Calculated properties

crystal & space group & system & theory & remark & result & experiment \\
\hline
Mn$_{2}$Fe$_{3}$ & #69 & (010) face, d$_{slab}$ = 3.9 Å & PBEsol & doubtful & surface energy per unit area 2.79 J/m2 & - \\
HfSnS$_{4}$ & #74 & (110) face, d$_{slab}$ = 5.2 Å & HSE06@PBE & - & computed band gap 2.12 eV & - \\
Mg$_{2}$ZnO$_{3}$ & #71 & (001) face, d$_{slab}$ = 18.1 Å & PBEsol & doubtful: it includes the strain energy of another functional's geometry & surface energy per unit area 2.16 J/m2 & - \\
ordered K$_{2}$Se$_{0.5}$S$_{0.5}$ & #123 & - & PET-OMat-S+D3(BJ) (machine-learned potential) & - & θ$_{D}$ from elastic constants 201.4 K & - \\
CdP$_{4}$ & #14 & (010) face, d$_{slab}$ = 7.7 Å & revPBE+D3(BJ) & doubtful: it includes the strain energy of another functional's geometry & surface energy per unit area 1.18 J/m2 & - \\
ordered W$_{0.5}$Mo$_{0.5}$N & #107 & (110) face, d$_{slab}$ = 6.0 Å & PBE & - & density of states N(E) averaged over approximately E$_{F}$ ± 0.2 eV 0.341 states/eV per atom & - \\
rhombohedral Sb & - & Pb$_{Sb}$ center, 12.5% Pb doping, -1% biaxial strain in the (0001) plane & PBEsol & - & density of states N(E) averaged over approximately E$_{F}$ ± 0.4 eV 0.348 states/eV per atom & - \\
Tl$_{2}$ScAlF$_{8}$ & #139 & - & SCAN & doubtful: it includes the strain energy of another functional's geometry & alloy formation enthalpy from the P4/mmm parent compounds TlAlF$_{4}$ and TlScF$_{4}$ -8.124 meV/atom & - \\
InGaSeTe & R3m & sheet, 1 layer & PET-OMat-S+D3(BJ) (machine-learned potential) & - & cleaving energy 0.32 J/m2 & - \\
double perovskite Cs2AgSbCl6 & Fm-3m & neutral Cs interstitial, 30-atom cell, from the pure elements & WC & doubtful: it includes the strain energy of another functional's geometry & defect formation enthalpy ΔH$_{f}$ -0.89 eV & - \\
Ni3In2Sb2 & - & (001) film, about 10 Å thick (on the ordered crystal's own axes), with Pd for the outermost Ni & PBE & doubtful & density of states N(E) averaged over approximately E$_{F}$ ± 0.2 eV 0.563 states/eV per atom & - \\
3R-InSe & - & - & LDA (VWN) & doubtful: the gap is so narrow that the bands may be crossed or inverted & computed band gap 0.10 eV & band gap 1.29 eV (γ) \\
PdNiAl$_{3}$ & #156 & (11$\bar{2}$0) face, d$_{slab}$ = 6.1 Å & PBE & - & density of states N(E) averaged over approximately E$_{F}$ ± 0.2 eV 0.435 states/eV per atom & - \\
AlBP$_{2}$ & - & Zn$_{Al}$ center in a sheet, 1/8 substitution & PBEsol & - & work function φ 5.20 eV & - \\
SnBiSbTe4 & R3m & neutral Bi-on-Sn antisite, 28-atom cell & rev-vdW-DF2 & - & average outward relaxation of the first-neighbor shell around the defect 0.013 angstrom; maximum host-atom displacement 0.079 angstrom & - \\
Cd$_{3}$ZnSeTe$_{3}$ & #160 & neutral Cd$_{Zn}$ center, simulation box of 32 atoms & r²SCAN & - & average outward relaxation of the first-neighbor shell around the defect 0.128 angstrom; maximum host-atom displacement 0.168 angstrom & - \\